Computed values

Within SevenNet-0 (machine-learned potential), the neutral point defect V(Mg) (site 3 of 3) in Mg3Cd5Te8 [Pm] (32-atom host supercell, chemical potentials taken from the elemental phases) is found to have an E_form of 2.33 eV. Within DFT-PBEsol, a neutral Sc vacancy in Sc3Ir2In3 [P-62m] (24-atom cell, from the pure elements) (remark: doubtful) is found to have an E_form of 3.89 eV. The neutral point defect B(i) in V6IrAu [Pm-3] (32-atom host supercell, chemical potentials taken from the elemental phases) was studied in rev-vdW-DF2 (remark: doubtful: it includes the strain energy of another functional's geometry), where its E_form equals 1.71 eV. Within MACE-MPA-0 (machine-learned potential), the neutral point defect V(P) (site 3 of 4) in In6P4AsSb [C2] (36-atom host supercell, chemical potentials taken from the elemental phases) is found to have an E_form of 1.80 eV.